DFT results

## Tb4Ir7Ge6 (Im-3m, no. 229)
r²SCAN results
absorption of a small sphere in water (400 to 700 nm): 8.2 μm²/μm³
absorption of a small sphere in water (700 to 1350 nm): 2.6 μm²/μm³

## Y3Cu2Sn4 (C2/m, no. 12)
r²SCAN results
states at the Fermi level per eV per atom of its element (Y 4d): 0.76
states at the Fermi level per eV per atom of its element (Cu 3d): 0.071
states at the Fermi level per eV per atom of its element (Sn 5s): 0.021
states at the Fermi level per eV per atom of its element (Sn 5p): 0.17

## C8H20Cl4MoO2 (P21/c, no. 14)
r2SCAN+rVV10 shifted to the HSE06 gap results
calculated onset above band gap: 0.02 eV
onset of direct absorption at 10 per μm: 3.96 eV
direct absorption at 589 nm: 0.00 per μm
efficiency of an ideal solar cell 0.5 μm thick by direct absorption: 6.3 %

## HgAl2O4 (I-4, no. 82)
r²SCAN results
field gradient Vzz (O): -5.92 ×10²¹ V/m²
field gradient's asymmetry (O): 0.83
quadrupole coupling size (O): 3.67 MHz
highest NQR line (O): 0.998 MHz

## Ba7Ca5 (C2/m)
r²SCAN results
energy of formation: 0.03 eV/atom

## NaMn2Mo2O10H3 (C2/m, no. 12)
r2SCAN+U results
mean electron mass: 10.00 m_e

## Sc6Zn5Ge (Cmmm, no. 65)
r²SCAN results
net moment: 0.00 μB/atom

## SrCaRu (C2/m, no. 12)
r2SCAN+rVV10 results
shear modulus: 13.5 GPa
Young's modulus: 34.7 GPa
Poisson ratio: 0.29
density: 3.76 g/cm³
hydrostatic bulk modulus: 25.6 GPa
universal anisotropy index: 1.1

## MgV2Rh3 (P4/mmm, no. 123)
r²SCAN results
mean spins with what they induce (V): 1.05 μB

## Cs2CoCl4 (Pnma)
r2SCAN+U+rVV10 results
mean electron mass: 28.00 m_e

## LaNi2Ge (R-3m, no. 166)
r²SCAN results
electrons per atom (filled shells, Ge 4s): 1.4
band centre from the Fermi level (filled shells, Ge 4s): -9.53 eV
electrons per atom (filled shells, Ge 4p): 3.2
band centre from the Fermi level (filled shells, Ge 4p): -3.47 eV

## NiRhIr4 (P4/mmm, no. 123)
r²SCAN results
volume: 13.5 Å³/atom

## HfNiPtCu (I-4m2)
r²SCAN results
volume: 14.3 Å³/atom

## ZnAlSb2 (I-42d, no. 122)
r2SCAN+rVV10 results
absorption of a small sphere in water (400 to 700 nm): 8.3 μm²/μm³
absorption of a small sphere in water (700 to 1350 nm): 22 μm²/μm³

## MgIn9Ga2 (P4/mmm, no. 123)
r²SCAN results
permittivity at 633 nm (ε1): -44
permittivity at 633 nm (ε2): 17

## Tl5Nb2S4Cl9 (Immm, no. 71)
r2SCAN+rVV10 results
quadrupole coupling size (S): 31.5 MHz
highest NQR line (S): 15.9 MHz

## CsIn2WF8 (P-1, no. 2)
r2SCAN+U results
nearest neighbours (W–F): 1.94 Å
nearest neighbours (In–F): 2.21 Å
nearest neighbours (Cs–F): 2.93 Å

## Sr6Cu2In (Immm, no. 71)
r²SCAN results
mean Bader charge (Sr): 1.07 e
mean Bader charge (Cu): -1.50 e
mean Bader charge (In): -2.52 e

## V3WRu2 (P4/mmm, no. 123)
r²SCAN results
nearest neighbours (V–Ru): 2.60 Å
nearest neighbours (V–W): 2.61 Å

## TlZnBr3 (P1, no. 1)
r2SCAN+rVV10 results
distance to the next valence band: 0.06 eV

## KEuAg2Te4 (P4mm, no. 99)
r2SCAN+rVV10 results
magnetisation: 0.35 T
spin polarisation at Fermi level: 82 %

## SrCaRu2Si4 (Pm)
r²SCAN results
interband ε2 (0.5 eV): 40
interband ε2 (0.75 eV): 25
interband ε2 (1 eV): 17
interband ε2 (1.25 eV): 14
interband ε2 (1.5 eV): 12
interband ε2 (2 eV): 12

## La4RuCd (F-43m, no. 216)
r²SCAN results
shear modulus: 15.2 GPa
Young's modulus: 41.4 GPa
Poisson ratio: 0.36
density: 7.12 g/cm³
hydrostatic bulk modulus: 49.3 GPa
universal anisotropy index: 0.01

## LiNiN (Pmc21, no. 26)
r²SCAN results
gap slope with pressure: -76.3 meV/GPa
calculated gap slope with log volume: 2.67 eV
log moment slope with log volume: 0.46
hydrostatic bulk modulus: 35.0 GPa